First-principles data

We ran LDA (VWN) on MAX-phase Mo2GaC ((0001) biaxial strain, ε = +2.4%) and found that its near-Fermi-level density of states (DOS, window half-width ≈ 0.2 eV) is 0.578 states/eV per atom.
We ran PBE on tetragonal O6 Ru1 Sn1 Sr2 (#123) and found that its near-Fermi-level density of states (DOS, window half-width ≈ 0.2 eV) is 0.315 states/eV per atom, its spin polarization ratio near the Fermi energy is -63.64 % and its maximum local spin moment is 1.422 μB.
We ran PBEsol on VNbC2 (P-6m2) (-1% biaxial strain in the (0001) plane) and found that its near-Fermi-level density of states (DOS, window half-width ≈ 0.2 eV) is 0.517 states/eV per atom, its average v_F is 4.041 10⁵ m/s, its energy relative to the unstrained structure is 3.464 meV/atom and its avg. in-plane stress (+ = tension) is -5.152 GPa.
We ran r2SCAN on B2 RuAl (#221) ((001) biaxial strain, ε = -3%) and found that its near-Fermi-level density of states (DOS, window half-width ≈ 0.2 eV) is 0.698 states/eV per atom, its average v_F is 6.091 10⁵ m/s, its energy relative to the unstrained structure is 29.89 meV/atom and its avg. in-plane stress (+ = tension) is -12.13 GPa.
When tetragonal Co1 Pd3 (#123) is calculated with WC, the near-Fermi-level density of states (DOS, window half-width ≈ 0.2 eV) is 1.560 states/eV per atom, the average v_F is 1.995 10⁵ m/s, the spin polarization ratio near the Fermi energy is -58.09 % and the maximum local spin moment is 2.061 μB. In the lab, Co1 Pd3 (phase not stated) shows an ordered moment of 1.92 μB (for Co, neutron diffraction).
We ran PBE on HfIn3N4 (Pm-3m) (on the lattice of HfTi3N4) and found that its near-Fermi-level density of states (DOS, window half-width ≈ 0.2 eV) is 0.217 states/eV per atom.
When Ta5NbSb2 (P-4m2) (-1% biaxial strain in the (001) plane) is calculated with PBE, the near-Fermi-level density of states (DOS, window half-width ≈ 0.2 eV) is 0.367 states/eV per atom, the energy relative to the unstrained structure is 4.822 meV/atom and the avg. in-plane stress (+ = tension) is -4.123 GPa.
We ran revPBE on trigonal Cu1 Ge1 S5 Sb2 (#156) and found that its near-Fermi-level density of states (DOS, window half-width ≈ 0.2 eV) is 0.474 states/eV per atom.
We ran PBEsol on NiSi (Pmmn) (-1.2% uniaxial strain along [010]) and found that its near-Fermi-level density of states (DOS, window half-width ≈ 0.2 eV) is 0.278 states/eV per atom, its average v_F is 5.852 10⁵ m/s, its energy relative to the unstrained structure is 0.327 meV/atom and its longitudinal stress in uniaxial tension (+) or compression (−) is -0.656 GPa.
When trigonal Eu1 Mg2 Sb2 (#164) (using the CaMg2Sb2 cell parameters) is calculated with PBE (remark: doubtful), the near-Fermi-level density of states (DOS, window half-width ≈ 0.2 eV) is 0.374 states/eV per atom and the spin polarization ratio near the Fermi energy is 90.21 %.
We ran LDA on cubic La1 Zn1 (#221) and found that its near-Fermi-level density of states (DOS, window half-width ≈ 0.2 eV) is 0.965 states/eV per atom, its average v_F is 4.704 10⁵ m/s, its modulus of rigidity (Hill average) is 27.39 GPa, its Young's modulus (Voigt–Reuss–Hill average) is 71.18 GPa, its C11 is 78.78 GPa and its C12 is 49.37 GPa.
We ran r2SCAN on tetragonal Cl2 F4 K2 Re1 (#123) (at 6 gigapascals) and found that its near-Fermi-level density of states (DOS, window half-width ≈ 0.2 eV) is 0.299 states/eV per atom, its spin polarization ratio near the Fermi energy is -14.79 % and its maximum local spin moment is 1.889 μB.
When CaV2As2 (P-3m1) (+1.5% biaxial strain in the (0001) plane) is calculated with PBE, the near-Fermi-level density of states (DOS, window half-width ≈ 0.2 eV) is 0.506 states/eV per atom, the energy relative to the unstrained structure is 4.889 meV/atom and the avg. in-plane stress (+ = tension) is 2.656 GPa.
We ran revPBE on beta-LiPb (Pm-3m) and found that its near-Fermi-level density of states (DOS, window half-width ≈ 0.2 eV) is 0.367 states/eV per atom and its average v_F is 13.29 10⁵ m/s.
We ran PBEsol on NiCu2Al3 (P4/mmm) and found that its near-Fermi-level density of states (DOS, window half-width ≈ 0.2 eV) is 0.224 states/eV per atom.
We ran WC on tetragonal C2 Nb1 Ta1 (#123) ((110) biaxial strain, ε = +1.5%) and found that its near-Fermi-level density of states (DOS, window half-width ≈ 0.2 eV) is 0.340 states/eV per atom and its average v_F is 8.499 10⁵ m/s.